Calculations on P at the Mo position in 2H-MoTe2 with HSE (remark: a charge may not be stable; this method missed its lab check) yield a minimum stable charge q_min of -2 e.
With ωB97M-V/SMD//B3LYP-D4, we obtain for the ring opening of Si(OH)2O(SiH2O), a cluster model of strained SiO2, by HF2⁻ in aqueous solution at the Si–O bond of Si(OH)2-O (microsolvated by 3 extra waters, 1 mol/L etchant, associative route) (remark: this method missed its lab check) a Gibbs free energy barrier at 25 °C (largest rise from the reactants or any preceding minimum) of 18.9 kJ mol⁻¹, a base-10 logarithm of the per-bond Eyring rate in s⁻¹ at 25 °C and an etchant concentration of 1 mol L⁻¹ of 9.5 and a log_10 of the second-order transition-state theory rate constant per bond in M⁻¹ s⁻¹ (25 °C, dilute limit) of 9.5.
Calculations on CHNH on the Mo/Si-terminated (110) surface of tetragonal MoSi2 with rev-vdW-DF2 (remark: this method missed its lab check) yield an E_form (ref. CH4(g), NH3(g), H2(g)) of 0.41 eV.
With r²SCAN, we obtain for an In atom (bonded to 6 O; 3.33 Å from the defect) at interstitial H (charge -1; as a hydroxyl; nearest metals Zn at 2.4 Å, Ga at 2.4 Å, Zn at 2.7 Å, In at 3.1 Å and In at 3.3 Å) in amorphous-phase InGaZnO4 (remark: not checked against measurements; a learned potential made the glass; metals trap two of the electrons, and in HSE06 such forms are almost never as stable as charge +1; includes a lasting rearrangement of the glass; without the cell's charged background, about 0.2 eV higher per unit of positive charge; with the core hole its sign may differ) an initial-state In 1s core-level binding energy shift relative to the In average in the defect-free film of -0.14 eV and an initial-state indium 1s core-electron binding energy minus that of the same atom without the defect of -0.12 eV.
With r²SCAN+rVV10, we obtain for a 3-layer stack of WSi2N4 in AbBcBbA CaAbAaC AbBcBbA stacking (stacking sequence read from the bottom up, capital letters denote anions) (remark: not checked against measurements) a layer 2 contribution to the CBM (layers counted from the bottom) of 0.00 % and a layer 3 contribution to the CBM (layers counted from the bottom) of 50 %.
With PBEsol on HSE06 geometries, we obtain for Cu at the Si position in 4H-CSi (4H polytype, charge 0, spin 3/2, on the hexagonal site of Si, about C3v symmetry, nucleus: C with 3 Si at 1.86 Å and 1 Cu at 2.02 Å, 2.02 Å from the atom with the most spin) an isotropic ¹³C hyperfine coupling constant of 15.0 MHz, an anisotropic ¹³C HFC A_aniso (A∥ = A_iso + 2A_aniso) of 8.71 MHz and a Voronoi spin population of the atom of 0.330 electrons.
Calculations on a Cl atom (bonded to Zr; accepting 2 H bonds from O) of intact adsorbed ZrCl4 on amorphous HfO2 with 6.7 OH groups/nm² (adsorbed at an areal density of 0.84/nm²) with r²SCAN ΔSCF on r²SCAN+rVV10 geometries (remark: not checked against measurements; one small patch, and a learned potential made the glass; a bond of the surface opens) yield a Cl 2p3/2 BE shift (reference: Cl attached to Zr in ZrCl4 vapor) of -2.58 eV, an initial-state term of ΔEB(Cl 2p3/2) relative to Cl attached to Zr in ZrCl4 gas of -1.55 eV and a final-state contribution to the Cl 2p3/2 core-level shift relative to Cl bonded to Zr in gas-phase ZrCl4 of -1.03 eV.
With GGA-PBEsol, we obtain for CuLi2P (P63/mmc, hexagonal) (r2SCAN-optimized geometry) an average carrier speed at the Fermi level of 6.73 ×10⁵ m/s.